1. SiC (P63mc), B on Si's site at the Si core of the basal 90° Shockley partial, 4H polytype, Burgers vector 1/3⟨1-100⟩, line along ⟨11-20⟩, glide plane (0001), core structure: glide set, with the single-period reconstruction, one defect per 12.3 Å of line: r²SCAN (remark: this method missed its lab check in Si) segregation energy from the bulk (charge state -1) to the dislocation core (charge state 0), Fermi level at mid-gap, sign chosen so that positive means attraction 1.17 eV, defect–dislocation interaction energy at defect charge q = 0, with attraction counted as positive 2.35 eV, defect–dislocation interaction energy at defect charge q = -1, with attraction counted as positive 0.91 eV
2. cubic Ge (#227), manganese replacing germanium at the Shockley partial of 30° character, Burgers vector 1/6⟨112⟩, line along ⟨110⟩, glide plane (111), core structure: glide set, with its core atoms paired along the line, one defect per 16.1 Å of line: HSE06 on r2SCAN geometries (remark: the same calculation in r2SCAN missed its lab check in Si; an electronic state is unsure) segregation energy from the bulk (charge state -2) to the dislocation core (charge state -1), Fermi level at mid-gap, sign chosen so that positive means attraction 0.96 eV, defect–dislocation interaction energy at defect charge q = -1, with attraction counted as positive 1.02 eV
3. cubic Si (#227), Ag interstitial at the 90° Shockley partial dislocation, Burgers vector 1/6⟨112⟩, line along ⟨110⟩, glide plane (111), core structure: glide set, with the single-period reconstruction, one defect per 15.4 Å of line: dielectric-dependent r2SCAN hybrid on r2SCAN geometries (remark: the same calculation in r2SCAN missed its lab check; the clean core has a lower form, which was corrected for) defect–dislocation interaction energy at defect charge q = +1, with attraction counted as positive 0.99 eV
4. InP (F-43m), Al on In's site at the In core of the 30° Shockley partial, Burgers vector 1/6⟨112⟩, line along ⟨110⟩, glide plane (111), core structure: glide set, with its core atoms paired along the line, one defect per 16.7 Å of line: HSE06 on r2SCAN geometries (remark: the same calculation in r2SCAN missed its lab check in Si) defect–dislocation interaction energy at defect charge q = 0, with attraction counted as positive 0.14 eV
5. GaAs (F-43m), interstitial F at the Ga core of the 30° Shockley partial, Burgers vector 1/6⟨112⟩, line along ⟨110⟩, glide plane (111), core structure: glide set, with its core atoms paired along the line, one defect per 16.0 Å of line: r²SCAN (remark: this method missed its lab check in Si; includes the potential of a charged line, which depends on the cell) segregation energy from the bulk (charge state -1) to the dislocation core (charge state +1), Fermi level at mid-gap, sign chosen so that positive means attraction 1.65 eV
6. cubic Ta (#229), Ta-site Co at an edge dislocation with b ∥ ⟨100⟩, Burgers vector ⟨100⟩, line along ⟨011⟩, glide plane (011), one defect per 9.3 Å of line: RPBE on PBEsol geometries (remark: the same calculation in r2SCAN missed its lab check) dislocation binding energy Eb (Eb > 0 means attraction) 1.66 eV
7. cubic Nb (#229), substitutional Bi on the Nb site at the 1/2⟨111⟩ edge dislocation, Burgers vector 1/2⟨111⟩, line along ⟨112⟩, glide plane (110), one defect per 8.0 Å of line: RPBE on PBEsol geometries (remark: the same calculation in r2SCAN missed its lab check in other metals) dislocation binding energy Eb (Eb > 0 means attraction) 0.34 eV